DFT results

Cu3NCl2I in Pm by MACE-MPA-0 (machine-learned potential) → energy of formation -0.12 eV per atom
Al2Se2Te in Immm by vdW-DF3-opt2 → energy of formation -0.56 eV per atom
AlRuPdIn in F-43m by r2SCAN → energy of formation -0.48 eV per atom
Al4Co2Rh in R-3m by r2SCAN → energy of formation -0.57 eV per atom
ZnHg3CdSe5 in R3m by PBEsol → energy of formation -0.35 eV per atom
Ni2Ta in Cmmm by AM05 (remark: doubtful: it includes the strain energy of another functional's geometry) → energy of formation -0.16 eV per atom
Sr3In4O9 in R32 by SevenNet-l3i5 (machine-learned potential) → energy of formation -1.99 eV per atom
AlTe in Fm-3m by HSE06+D3(BJ) (remark: doubtful: it includes the strain energy of another functional's geometry) → energy of formation -0.25 eV per atom
Ca2LiNTe in P4/mmm by optB86b-vdW (remark: doubtful: it includes the strain energy of another functional's geometry) → energy of formation -1.21 eV per atom
InPdZr6 in Pm-3 by r2SCAN → energy of formation -0.30 eV per atom
AgYF4 in P4/mmm by SCAN (remark: doubtful: it includes the strain energy of another functional's geometry) → energy of formation -3.33 eV per atom
In2KCsO2 in Cm by r²SCAN+D3(BJ) (remark: doubtful: it includes the strain energy of another functional's geometry) → energy of formation -1.26 eV per atom